DFT results

r2SCAN+rVV10 predicts that rutile TiO2 with 3 Sc substituting for Ti and 1 Sc interstitial per 16 formula units (most stable of the configurations tested, unstressed, P1 space group) (remark: not checked against measurements; the rutile cell can't hold a distortion that may lower it) has a mean Ti–X distance (X = bonded atom) of 1.925 Å, a shortest Ti bond length of 1.763 Å, an ECoN(Ti) of 5.2, a largest titanium shift from the ideal position of 0.49 Å, a mean Sc–X distance (X = bonded atom) of 2.078 Å and a shortest Sc bond length of 2.002 Å.
r2SCAN+rVV10 gives anatase-phase TiO2 ((001)-oriented film strained by 50% of its lattice mismatch with LaNiO3, I41/amd phase) (remark: not checked against measurements) a mean Ti–X distance (X = bonded atom) of 1.948 Å, a shortest Ti bond length of 1.935 Å, an ECoN(Ti) of 6, a largest titanium shift from the ideal position of 0.00 Å and a largest oxygen shift from the ideal position of 0.01 Å.
r2SCAN+rVV10 gives anatase-phase TiO2 in which sulfur replaces 1 of the oxygen atoms in 8 formula units (fully relaxed, space group P1) (remark: not checked against measurements; functionals give different space groups) a mean Ti–X distance (X = bonded atom) of 1.955 Å, a shortest Ti bond length of 1.833 Å, an ECoN(Ti) of 5.6, a largest titanium shift from the ideal position of 0.19 Å, a largest oxygen shift from the ideal position of 0.37 Å and a largest sulfur shift from the ideal position of 0.81 Å.
r2SCAN+rVV10 predicts that rutile TiO2 with 2 Sb for Ti and 2 N for O in 8 formula units (lowest arrangement found, stress-free, space group Imm2) (remark: not checked against measurements) has a mean Ti–X distance (X = bonded atom) of 1.963 Å, a shortest Ti bond length of 1.877 Å, an ECoN(Ti) of 5.8, a largest titanium shift from the ideal position of 0.13 Å, a mean Sb–X distance (X = bonded atom) of 2.014 Å and a shortest Sb bond length of 1.973 Å.